Calculated properties

HSE06 run on FFeO3Se (P21/c), (100) facet, O termination above Se, from the bulk band edges finished: CBM depth below vacuum = 5.35 eV